DFT results

According to CCSD(T)//ωB97X-D3(BJ), the gas-phase dissociative electron attachment e⁻ + SnMeEt → SnEt⁻ + CH3 (remark: not checked against measurements) has a thermochemical threshold energy at 0 K of 1.40 eV.
According to LAK on r2SCAN geometries, a Ga atom (bonded to 4 O; 3.56 Å from the defect) at interstitial H (charge -1; as a hydroxyl; nearest metals Ga at 2.5 Å, In at 2.7 Å, Ga at 2.8 Å, In at 3.1 Å and Ga at 3.3 Å) in amorphous In-Ga oxide (In:Ga = 1:1) (remark: such values missed their lab check; a learned potential made the glass; it may ionize in a larger cell; metals trap two of the electrons, and in HSE06 such forms are almost never as stable as charge +1; includes a lasting rearrangement of the glass; the sign means little, as η is near 1) has a quadrupole coupling C_Q of ⁷¹Ga of 6.9 MHz.
At the non-spin-polarized r2SCAN+rVV10//rev-vdW-DF2 in VASP level, the reaction cod* → cyclo[CH2CH2CHCHCH2CHCHCH]* + H* on IrAl(110) (cod: 1,5-cyclooctadiene) (remark: the same calculation in rev-vdW-DF2 missed its lab check; these minima needn't be the lowest) shows a forward barrier from the local minimum just before the transition state of 0.820 eV and a reverse barrier from the local minimum just after the transition state of 0.663 eV.
At the RPBE//r2SCAN+rVV10 level, the reaction NH3(g) + H* → NH2* + H2(g) (exchange with a surface group; the two bonds swap partners) at a surface C atom at a step's edge on step-and-terrace 4H-SiC(0001) surface, H-covered, with a step height of one bilayer (2.62 nm² cell) (remark: not checked against measurements) shows a reaction energy (from the separated reactants to the separated products) of 1.74 eV.
According to ωB97M-V//PBE0-D3(BJ), the gas-phase reaction BCpCl2 → BCpCl + Cl (remark: not checked against measurements) has a bond dissociation enthalpy at 298 K of 489.0 kJ/mol, a Gibbs energy of reaction at 298 K and 1 bar of 451 kJ/mol, a Gibbs energy of reaction at 500 K and 1 bar of 423 kJ/mol and a Gibbs energy of reaction at 700 K and 1 bar of 394 kJ/mol.
At the binary-encounter-Bethe (BEB) theory on Hartree-Fock orbitals with an ωB97M-V threshold level, gaseous SnF4(AsH3) (name: (arsine)tetrafluorotin) (remark: not checked against measurements) shows a peak total electron-impact ionization cross section of 10.4 Å² and an electron energy at the peak of the ionization cross section of 97 eV.
At the binary-encounter-Bethe (BEB) theory on Hartree-Fock orbitals with an ωB97M-V threshold level, gaseous Zn(dmae) (name: (2-dimethylaminoethoxo)zinc) (remark: not checked against measurements) shows a total electron-impact ionization cross section at 50 eV of 15.0 Å², a total electron-impact ionization cross section at 70 eV of 16.2 Å², a total electron-impact ionization cross section at 100 eV of 16.2 Å², a total electron-impact ionization cross section at 200 eV of 13.4 Å², a total electron-impact ionization cross section at 500 eV of 8.34 Å² and a total electron-impact ionization cross section at 1000 eV of 5.22 Å².
According to r2SCAN+rVV10, the CoSi2(001)/Pca2_1-ZrO2(001)/CoSi2(001) junction in short circuit with Si termination of both electrodes (8 cation planes thick, fluorite-type CoSi2 strained to fit the film, abrupt single-domain model, polarization counted from cubic fluorite, planes counted from the interface that the polarization points away from) (remark: not checked against measurements) has an out-of-plane polar cation-anion offset in cation plane 2 of 0.29 Å, an out-of-plane polar cation-anion offset in cation plane 3 of 0.30 Å, an out-of-plane polar cation-anion offset in cation plane 4 of 0.30 Å, an out-of-plane polar cation-anion offset in cation plane 5 of 0.30 Å, an out-of-plane polar cation-anion offset in cation plane 6 of 0.30 Å and an out-of-plane polar cation-anion offset in cation plane 7 of 0.29 Å.